1. gas-phase ion-pair formation e⁻ + SnCpMe3 → SnCpMe2⁺ + CH3⁻ + e⁻: B2GP-PLYP-D3(BJ)//ωB97X-D3(BJ) (remark: not checked against measurements) thermochemical threshold at 0 K 8.74 eV
2. *C2H4 → *CH2CH + *H on CH*-precovered Ir(111), 7.8 CH* nm⁻², A = 1.03 nm²: harmonic transition-state theory on r2SCAN+rVV10//rev-vdW-DF2 (remark: the same calculation in rev-vdW-DF2 missed its lab check on clean surfaces' barriers; any barrier to entering the layer is left out) log10 of the reactive sticking coefficient at 300 °C, neglecting site blocking by the layer 0.0
3. reaction V(SH)3(g) + e⁻ → V(SH)2(g) + SH⁻(g): CCSD(T)//ωB97X-D3(BJ) (remark: not checked against measurements; some of this molecule's thresholds have a large triples correction) thermochemical threshold at 0 K 0.72 eV
4. unsupported (110) nanosheet comprising 6 cationic layers of t-Hf0.5Zr0.5O2 (P42/nmc), Miller indices referred to a 3.6 × 3.6 × 5.2 Å cell, alternating Hf and Zr planes, 2 O each replaced by 2 F per surface per 26 Å² cell: HSE06 on r2SCAN+rVV10 geometries (remark: not checked against measurements; it may have no barrier to the lower form; only metastable) surface energy (mean of both faces, relative to the crystal and free HF and H2O at 0 K) -1.36 J/m², energy with respect to the bulk monoclinic (P21/c) phase and isolated HF and H2O molecules at 0 K -247.2 meV per cation, total-energy change per oxygen atom of the bare film replaced by 2 F, with uptake of HF and release of H2O (exothermic if negative) -2.598 eV, abs(E_vac(top face) − E_vac(bottom face)) 0.00 eV, ionization energy shift with respect to the bare film (referenced to the bulk band edge, average of both faces) 0.20 eV